Simulation summary

Crystal & Symmetry & Method & Result \\
\hline
V$_2$Fe$_3$Rh$_3$ & Pmmm, #47 & r²SCAN & V 3d PDOS at E$_F$ (states/eV/V atom) 0.93; Fe 3d PDOS at E$_F$ (states/eV/Fe atom) 0.72; Rh 4d PDOS at E$_F$ (states/eV/Rh atom) 0.45 \\
Zr$_3$As & P4$_2$/n, #86 & r²SCAN & Zr 4d PDOS at E$_F$ (states/eV/Zr atom) 0.78; As 4s PDOS at E$_F$ (states/eV/As atom) 0.008; As 4p PDOS at E$_F$ (states/eV/As atom) 0.084 \\
BaSrPt$_2$As$_2$ & P$\bar{3}$m1, #164 & r2SCAN+rVV10 & Ba 5d PDOS at E$_F$ (states/eV/Ba atom) 0.34; Sr 4d PDOS at E$_F$ (states/eV/Sr atom) 0.32; Pt 5d PDOS at E$_F$ (states/eV/Pt atom) 0.72; As 4s PDOS at E$_F$ (states/eV/As atom) 0.030; As 4p PDOS at E$_F$ (states/eV/As atom) 0.93 \\
NbMoIrPt & Pmmm, #47 & r²SCAN & Nb 4d PDOS at E$_F$ (states/eV/Nb atom) 0.42; Mo 4d PDOS at E$_F$ (states/eV/Mo atom) 0.77; Ir 5d PDOS at E$_F$ (states/eV/Ir atom) 0.29; Pt 5d PDOS at E$_F$ (states/eV/Pt atom) 0.21 \\
CaPdGe2 & Immm & r²SCAN & Ca 3d PDOS at E$_F$ (states/eV/Ca atom) 0.31; Pd 4d PDOS at E$_F$ (states/eV/Pd atom) 0.18; Ge 4s PDOS at E$_F$ (states/eV/Ge atom) 0.034; Ge 4p PDOS at E$_F$ (states/eV/Ge atom) 0.37 \\
Sr$_4$MgZn & P4/mmm, #123 & r²SCAN & Sr 4d PDOS at E$_F$ (states/eV/Sr atom) 1.03; Zn 3d PDOS at E$_F$ (states/eV/Zn atom) 0.006 \\
Ti$_2$WSi$_6$ & C222, #21 & r²SCAN & Ti 3d PDOS at E$_F$ (states/eV/Ti atom) 0.58; W 5d PDOS at E$_F$ (states/eV/W atom) 0.45; Si 3p PDOS at E$_F$ (states/eV/Si atom) 0.077 \\
CaPt4Ge12 & Im-3 & r²SCAN & Ca 3d PDOS at E$_F$ (states/eV/Ca atom) 0.24; Pt 5d PDOS at E$_F$ (states/eV/Pt atom) 0.14; Ge 4s PDOS at E$_F$ (states/eV/Ge atom) 0.037; Ge 4p PDOS at E$_F$ (states/eV/Ge atom) 0.53 \\